First-principles data

Cs2NaBF6 in #225
functional: DFT-HSE06
theoretical minimum direct band gap: 8.36 eV

Cs3YF6 in P-1
functional: DFT-HSE06
theoretical band-gap energy: 8.14 eV

GeSi2O6 in #122
functional: DFT-PBE
volume: 15.7 Å^3/atom

PdGeF8 in Imm2
functional: DFT-HSE06
volume: 12.2 Å^3/atom

Nb3Co2Si in #227
functional: DFT-r2SCAN
remark: the magnetic order is undecided
total magnetic moment per atom: 0.40 Bohr magnetons per atom

TlFeSe2 in #43
functional: r2SCAN+rVV10
site magnetic moment (max.): 3.40 μB
μ_0M_s: 0.00 T
measured: TlFeSe2 (C2/m): ordered moment = 2.1 μB (for Fe, moment perpendicular to chain)

Li2BaPbF6 in #225
functional: DFT-r2SCAN
total magnetic moment per atom: 0.00 Bohr magnetons per atom

Pt2PI in P-4m2
functional: DFT-HSE06
theoretical minimum direct band gap: 0.17 eV